Computed values

Calculations on [Ag(C2H2N3)(H2O)] (solvent: water) (linear, singlet, ligand bound by 1 ring N; ligand, in any protonation state: 1,2,4-triazole) with ωB97M-V/SMD//B3LYP-D4 with no outer waters yield a HOMO energy of -9.254 eV, a LUMO energy (may be a diffuse state) of 0.551 eV, a continuum solvation energy of -120.6 kJ/mol and a dipole moment of 14.18 D.

With ωB97M-V/SMD//B3LYP-D4 with no outer waters, we obtain for [MoO2F3(OH)]²⁻ dissolved in water (distorted octahedral, S = 0) a HOMO energy of -10.272 eV, a LUMO energy (may be a diffuse state) of 0.386 eV, a continuum solvation energy of -877.3 kJ/mol and a dipole moment (about the center of mass) of 2.60 D.

With ωB97M-V/SMD//B3LYP-D4 with no outer waters, we obtain for [Fe(CN)(H2O)5]2+ in water (octahedral, sextet, ligand bound by 1 C; ligand, in any protonation state: cyanide) a HOMO energy of -11.624 eV, a LUMO energy (may be a diffuse state) of -2.527 eV, a continuum solvation energy of -1030.6 kJ/mol and a dipole moment (about the center of mass) of 15.46 D.

Calculations on [HfF2(OH)2(H2O)2] (solvent: water) (distorted octahedral, S = 0) with ωB97M-V/SMD//B3LYP-D4 with no outer waters yield a HOMO energy of -11.146 eV, a LUMO energy (may be a diffuse state) of 0.607 eV, a continuum solvation energy of -159.9 kJ/mol and a dipole moment of 12.24 D.

Calculations on the [Co(H2PO2)(H2O)5]⁺ cation in water (octahedral, quartet, ligand bound by 1 O; ligand, in any protonation state: hypophosphite) with ωB97M-V/SMD//B3LYP-D4 with no outer waters yield a HOMO energy of -10.147 eV, a LUMO energy (may be a diffuse state) of 0.509 eV, a continuum solvation energy of -353.7 kJ/mol and a dipole moment (about the center of mass) of 9.97 D.

With ωB97M-V/SMD//B3LYP-D4 with no outer waters, we obtain for aqueous [Fe(OH)2(H2O)3] (distorted trigonal bipyramidal, quintet) a HOMO energy of -8.006 eV, a LUMO energy (may be a diffuse state) of 0.570 eV, a continuum solvation energy of -196.0 kJ/mol and a dipole moment of 7.54 D.

Calculations on the [Sr(NO3)(H2O)8]⁺ cation in water (capped square antiprismatic, singlet, ligand bound by 1 O; ligand, in any protonation state: nitrate) with ωB97M-V/SMD//B3LYP-D4 with no outer waters yield a HOMO energy of -10.280 eV, a LUMO energy (may be a diffuse state) of 0.339 eV, a continuum solvation energy of -386.8 kJ/mol and a dipole moment (about the center of mass) of 21.84 D.

With ωB97M-V/SMD//B3LYP-D4 with no outer waters, we obtain for the [Ru(C4H4O6)(H2O)4]⁺ cation in water (octahedral, doublet, ligand bound by 1 alcohol O and 1 carboxyl O, protonated at alcohol O and carboxyl O; ligand, in any protonation state: L-tartrate) a HOMO energy of -9.206 eV, a LUMO energy (may be a diffuse state) of -0.660 eV, a continuum solvation energy of -448.6 kJ/mol and a dipole moment (about the center of mass) of 17.61 D.

With ωB97M-V/SMD//B3LYP-D4 with no outer waters, we obtain for [GaF2(OH)(H2O)3] (solvent: water) (S = 0 state in an octahedral environment) a HOMO energy of -10.722 eV, a LUMO energy (may be a diffuse state) of 0.426 eV, a continuum solvation energy of -212.0 kJ/mol and a dipole moment of 14.13 D.

Calculations on [Fe(HS)(H2O)5]2+ in water (octahedral, sextet; ligand, in any protonation state: sulfide) with ωB97M-V/SMD//B3LYP-D4 with no outer waters yield a HOMO energy of -9.745 eV, a LUMO energy (may be a diffuse state) of -2.314 eV, a continuum solvation energy of -928.5 kJ/mol and a dipole moment (about the center of mass) of 13.79 D.

With ωB97M-V/SMD//B3LYP-D4 with no outer waters, we obtain for [SiO(H2SiO4)(H3SiO4)(OH)]²⁻ dissolved in water (tetrahedral, singlet, ligand bound by 2 O, protonated at O ×5; ligand, in any protonation state: silicate) a HOMO energy of -9.834 eV, a LUMO energy (may be a diffuse state) of 0.678 eV, a continuum solvation energy of -840.4 kJ/mol and a dipole moment (about the center of mass) of 4.70 D.